Simulation summary

| formula | space group | system | functional | remark | ²⁷Al isotropic hyperfine coupling constant [MHz] | ²⁷Al dipolar hyperfine coupling b (A$_{∥}$ = a$_{iso}$ + 2b) [MHz] |
|---|---|---|---|---|---|---|
| theta-Al$_{2}$O$_{3}$ | C2/m | ($\mathrm{F_{O}}$ + $\mathrm{Mg_{Al}}$) complex, charge -1, spin 1/2, on the O site with 3 Al at a mean 1.83 Å and the Al site with 6 O at a mean 1.93 Å, about C1 symmetry, nucleus: Al with 4 O at 1.74 to 1.84 Å, 2.63 Å from the atom with the most spin | DD-PBE0 on HSE06 geometries | this charge is never the stable one; the isotropic part lacks core polarization | 160 | 14.2 |
| wurtzite AlN | P63mc | Hf on Al's site next to Zr on Al's site, charge -1, spin 1/2, about Cs symmetry, nucleus: Al with 4 N at 1.85 to 1.90 Å, 4.12 Å from the atom with the most spin, mean of 2 alike | DD-PBE0 on HSE06 geometries | the isotropic part lacks core polarization | -4.13 | 1.63 |